Calculated properties

[PBEsol] Zr-Ti-Ni compound ZrTiNi6 (Cmmm, orthorhombic): volume = 12 Å³ per atom